Computed values

formula & space group & case & theory & remark & result \\
\hline
aqueous [VO(C$_{6}$H$_{5}$O$_{7}$)(OH)(H$_{2}$O)]⁻ ion & - & distorted octahedral, singlet, ligand bound by 1 alcohol O and 2 carboxyl O, protonated at carboxyl O; ligand, in any protonation state: citrate & ωB97M-V/SMD//B3LYP-D4 with no outer waters & - & q$_{IAO}$(V) 1.46 e; net IAO charge of the citrate ligand -1.85 e; net IAO charge on the coordinated water molecule 0.19 e; oxo ligand charge (IAO) -0.45 e; partial charge on the hydroxide ligand from intrinsic atomic orbital analysis -0.35 e; IAO partial charge of the most positively charged hydrogen atom 0.445 e \\
the gas-phase dissociation BCl2(iPr-amd) → BCl(iPr-amd) + Cl & - & iPr-amd: N,N'-diisopropylacetamidinato & PBE0-D3(BJ)//ωB97X-D3(BJ) & not checked against measurements & bond dissociation energy D_0 4.41 eV \\
SiO$_{2}$(10$\bar{1}$0) (α-quartz) hydroxylated with 7.6 vicinal silanols per nm² & - & surface Si atom (bonded to 3 O, and to O of the adsorbate; 1.2 Å below the adsorbate-free surface's top heavy atom) beside adsorbed atomic O, adsorbed at a surface density of 0.76 × 10¹⁴ per cm² & PBEsol ΔSCF on r2SCAN+rVV10 geometries & its lab check passed, but had no case like this; at best metastable, as a reacted form is lower; a bond of the surface opens & E$_{B}$(Si 2p3/2) (adsorbate-free surface E$_{vac}$ = 0, calibrated to one experimental line) 108.51 eV; Si 2p3/2 core-level shift with respect to the substrate line -0.02 eV \\
B1 magnesia & - & technetium substituting for magnesium (TcMg), charge +3, spin 1, about D4h symmetry, nucleus: O with 6 Mg at 2.08 to 2.14 Å, 3.6 Å from the atom with the most spin, mean of 8 alike & r2SCAN on HSE06 geometries & in a test radical the isotropic part was over 25% off the all-electron value & ¹⁷O isotropic hyperfine coupling constant -0.26 MHz; anisotropic ¹⁷O hyperfine coupling constant b (A∥ = a + 2b) 0.25 MHz \\
Ti at the coherent interface of Rh(111) with Ru(0001) & - & one solute atom per 0.75 nm², matched at 1:1 surface cells, rotated by 0°, Ru strained by -0.6% and -0.6% & DFT-r2SCAN & not checked against measurements; an idealized interface, with no sites tried inside the Ru & energy change on moving the solute from a substitutional site in bulk Rh to the most stable segregation site 0.15 eV \\
bulk SnF4 & I4/mmm & etch reaction SnF4(s) + Htfac(g) → SnF3(tfac)(g) + HF(g) (tfac = trifluoroacetylacetonate) & r2SCAN+rVV10 & - & ΔE$_{overall}$ per atom removed 1.80 eV \\
4H-silicon carbide & - & vacancy-phosphorus pair (VSi–PSi), hk configuration on Si sites, total magnetic moment 2 μ_B for q = -1 and 1 μ_B for q = -2 & DFT-r2SCAN & such values missed their lab check & structural relaxation energy of the q = -1 state from the atomic positions of the q = -2 state 0.29 eV; Huang–Rhys factor in charge state -1, starting from the geometry of charge state -2 3.9; effective phonon energy at charge -1, -1/-2 configuration coordinate 64 meV; structural relaxation energy of the q = -2 state from the atomic positions of the q = -1 state 0.26 eV; Huang–Rhys factor in charge state -2, starting from the geometry of charge state -1 3.4; effective phonon energy at charge -2, -1/-2 configuration coordinate 66 meV \\
amorphous gallium-zinc oxide (1:1 Ga:Zn) & - & O atom (neighbours Ga at 1.81 Å (which has 4 O), Zn at 1.91 Å (4 O), Zn at 1.96 Å (4 O); 2.28 Å from the defect) at an O vacancy (charge +2; the missing O was bonded to 2 Ga and 1 Zn; nearest metals Ga at 2.0 Å, Ga at 2.1 Å, Zn at 2.1 Å, Ga at 2.2 Å and Ga at 3.2 Å), spectrum broadened by 1 eV, photon energies calibrated using the experimental ZnO peak & LAK with a full core hole on r2SCAN geometries & such values missed their lab check; a learned potential made the glass; includes a lasting rearrangement of the glass & O K-edge XANES onset energy at σ = 0.25 Mb 531.87 eV; intensity-weighted mean energy of the O K-edge absorption (528–548 eV) 538.57 eV; 1st peak energy in O K-XANES (of 2 peaks) 535.7 eV; O K-edge NEXAFS peak energy (2nd peak out of 2) 542.7 eV \\
SH-containing Si_3≡Si dangling-bond site near the HfO$_{2}$/Si(001) interface & - & interface 2 (lower Si(001) face in contact with HfO$_{2}$), 0.7 Å into the Si & HISS & one site in one model; shallow levels aren't counted; a lower structure may be missing; the passivant also bonds to other atoms; a nearby site is lower; a lower state of another sort isn't counted; its depth differs with its charge & charge state stable for all Fermi levels in the Si band gap 0.00 e \\
Ti vacancy in a stack of amorphous ZrO2 between TiN(001) electrodes with 5.2 more O per nm² & - & at interface 1 in the electrode's terminating plane, bound to 5 N + 1 O, defect density 8.6×10¹³ per cm² & DFT-HSE06 & one site in one model; includes another atom's leaving its site; includes a wider rearrangement of the stack; another form of the defect shifts it differently; only its sign was checked against measurements & change in n-type Schottky barrier height, ΔSBH_n (positive with rising EWF) 0.00 eV \\
diamond-cubic germanium & - & vacancy-aluminum pair (VGe–AlGe), minimum-energy configuration at every charge state & DFT-HSE06 & - & ΔE$_{form}$ at ε$_{vol}$ = -1.5% (hydrostatic), q = -3, E$_{F}$ at VBM -184 meV; ΔE$_{form}$ at ε$_{vol}$ = +1.5% (hydrostatic), q = -3, E$_{F}$ at VBM 164 meV; E$_{f}$(ε) − E$_{f}$(0) for charge state q = -3 with E$_{F}$ at the VBM, biaxial strain ε = -2% in the (001) plane, most favorable orientation -668 meV; E$_{f}$(ε) − E$_{f}$(0) for charge state q = -3 with E$_{F}$ at the VBM, biaxial strain ε = +2% in the (001) plane, most favorable orientation -289 meV; strain-induced shift in formation energy for the lowest-energy defect orientation, uniaxial stress along [110], -1% strain, q = -3, E$_{F}$ = E$_{VBM}$ -364 meV; strain-induced shift in formation energy for the lowest-energy defect orientation, uniaxial stress along [110], +1% strain, q = -3, E$_{F}$ = E$_{VBM}$ -138 meV \\
free-standing ZrO$_{2}$ slab (parent phase: tetragonal P42/nmc, orientation: (112), cation layers: 8) & - & hkl in the 3.6 × 3.6 × 5.2 Å cell setting, 1 HF/37 Å² adsorbed on each face & LDA on r2SCAN+rVV10 geometries & not checked against measurements; the bare film is only metastable; it may have no barrier to the lower form; only metastable & reaction energy per HF taken up by the bare film (negative if exothermic) -2.919 eV \\
a C vacancy near the interface of SiO2 on the polar faces of 4H-SiC (model 3) & - & 6.4 Å into the 4H-SiC from interface 1, the Si face, (0001), of 4H-SiC against SiO2, at a site bonded to 4 Si, Fermi level at the VBM of 4H-SiC, against graphite & DFT-r2SCAN & one site in one model; not checked against measurements & defect formation energy in charge state +2 2.32 eV; defect formation energy in charge state +1 3.43 eV; defect formation energy in charge state 0 4.76 eV; defect formation energy in charge state -1 7.01 eV; defect formation energy in charge state -2 9.42 eV \\
wurtzite gallium(III) nitride & #186 & phosphorus-cadmium pair (PN–CdGa), charge 0, spin 1/2, about Cs symmetry, nucleus: P with 3 Ga at 2.22 to 2.23 Å and 1 Cd at 2.42 Å, part of the defect and with the most spin & DD-PBE0 on HSE06 geometries & the isotropic part lacks core polarization & ³¹P Fermi contact hyperfine constant 102 MHz; b(³¹P) (A∥ = a + 2b) 191 MHz \\
amorphous indium gallium zinc oxide with an atomic ratio of In:Ga:Zn = 10:1:1 & - & O atom (bonded to 2 In and 1 Zn at 2.02 to 2.12 Å), undefected host, quenched structure no. 6 & DFT-r2SCAN & such values missed their lab check; a learned potential made the glass & ¹⁷O C_Q 2.77 MHz; electric field gradient asymmetry parameter 0.45 \\
Si-site Cu at the coincidence heterointerface of CoSi$_{2}$(111) (Si termination) with TaN(0001) (WC prototype, N termination) & - & solute in place of Si, 2.3 Å away from the interface plane, areal density one solute per 0.86 nm², 7:12 cell matching, rotation angle 10.9°, TaN in-plane strains of -2.2% and -2.2% & DFT-r2SCAN & not checked against measurements; an idealized interface, with no sites tried inside the TaN; a lower structure may exist; the clean interface may be only metastable & impurity segregation energy with respect to a substitutional lattice site in bulk CoSi$_{2}$ (negative if bound) -0.44 eV \\
gas-phase ligand exchange Mo((CH3)3CN)2(N(CH3)2)2 + AlH3 → MoH((CH3)3CN)2(N(CH3)2) + AlH2(N(CH3)2) & - & - & transition-state theory with Eckart tunneling on ωB97M-V//ωB97X-D3(BJ) (ωB97X-V for some structures) & not checked against measurements; in ωB97M-V at 300 °C it's limited by collisions, so only an upper bound; overstated, as the saddle lies below the reactants; the pair may be trapped as a complex & log₁₀ of the second-order rate constant (cm³ molecule⁻¹ s⁻¹) in the infinite-pressure limit at 100 °C -9.4; log₁₀ of the second-order rate constant (cm³ molecule⁻¹ s⁻¹) in the infinite-pressure limit at 200 °C -9.3; log₁₀ of the second-order rate constant (cm³ molecule⁻¹ s⁻¹) in the infinite-pressure limit at 300 °C -9.3; log₁₀ of the second-order rate constant (cm³ molecule⁻¹ s⁻¹) in the infinite-pressure limit at 400 °C -9.3 \\
bare Ir(111) surface & - & band of the Ir-H stretch of IrH bonded to 9 Ir (one mode per cell) at the reacting site after the step Pt(MeCp)Me3 → C9H15Pt* + H* (Pt(MeCp)Me3 dissociates at a C-H bond of the ring's methyl), 1.0 nm² supercell & DFT-PBEsol & the product may have lower forms & mean length of the bonds involved in the stretch 1.600 angstrom \\
vanadium disilicide (VSi$_{2}$) & #180 & nitrogen diffusing interstitially, N adjacent to 3 Si and 2 V at the highest saddle for diffusion parallel to the (001) plane & DFT-r2SCAN & - & partial charge on nitrogen from Bader analysis -1.95 e; nitrogen atomic volume V from Bader partitioning 10.1 Å³ \\
amorphous InGaZnO4 with 6.9 OH per nm² & - & surface O atom (bonded to Zn and 2 Ga, and to Zr of the adsorbate; 0.5 Å below the adsorbate-free surface's top heavy atom) beside the adsorbed product of the step O-H* + O-Zr(C5H5)(NMe2)2* → (O)2Zr(C5H5)(NMe2)* + HNMe2 (earlier: ZrCp(NMe2)3 binds at O-H and loses NMe2 as HNMe2), coverage 0.86 per nm² & r2SCAN ΔSCF on r2SCAN+rVV10 geometries & its lab check passed, but had no case like this; one small patch, and a learned potential made the glass; the surface is metastable, as it has a lower form; the product may have lower forms & E$_{B}$(O 1s) (adsorbate-free surface E$_{vac}$ = 0, calibrated to one experimental line) 535.57 eV; O 1s core-level shift with respect to the substrate line 1.02 eV; O 1s BE shift from the substrate line (initial-state part only) 0.76 eV; final-state term of ΔE$_{B}$(O 1s) relative to the substrate peak 0.26 eV \\
transition state of the gas-phase protolysis Al(CH3CH(CH3)O)(CH3)2 + HI → Al(CH3CH(CH3)O)(CH3)I + CH4 & - & along the singlet reaction coordinate & ωB97X-D3(BJ) & - & length of the breaking Al–C bond 2.03 angstrom; Mayer bond order (MBO) of the Al–C bond being broken 0.86; length of the breaking H–I bond 1.75 angstrom; Mayer bond order (MBO) of the H–I bond being broken 0.66; d(Al–I) of the forming bond 2.87 angstrom; Al–I Mayer bond order (forming bond) 0.39 \\
epitaxial Al$_{0.25}$Ga$_{0.75}$N on GaN(0001) with no misfit strain relaxation & - & Al atom (bonded to 3 N at 1.81 Å; 2.4 Å from the defect's centre; 6.0 Å into the Al0.25Ga0.75N from the interface at the N face (000-1) of GaN) at an N vacancy (charge +3; 6.1 Å into the Al0.25Ga0.75N from the interface at the Ga face (0001) of GaN) in a stack & HSE06 ΔSCF & atoms' shifts narrowly missed their lab check; one small model of the interface; the alloy is an ordered stand-in; the frozen core made Al's shifts 12% off in test molecules & E$_{B}$(Al 2p) − ⟨E$_{B}$⟩(Al 2p inside defect-free Al$_{0.25}$Ga$_{0.75}$N) 1.82 eV \\
β-Si3N4(10-10) with 4.5 NH2 and 4.5 NH per nm², after adsorbing 0.8 HCl per nm² & - & removal of one surface atom as NH3(g), 1.32 nm² cell & rev-vdW-DF2//r2SCAN+rVV10 & not checked against measurements; an upper bound & energy cost of removal at the easiest site found, with any ligands abstracted from the surface 1.39 eV \\
gas-phase ligand exchange between HfH$_{2}$F$_{2}$ and SiH$_{4}$ to form HfH$_{3}$F and SiH$_{3}$F & - & - & PBE0-D3(BJ)//ωB97X-D3(BJ) & not checked against measurements; the saddle lies below the separated products & ΔH‡(298 K) relative to separated reactants on the singlet surface 95.3 kJ mol⁻¹ \\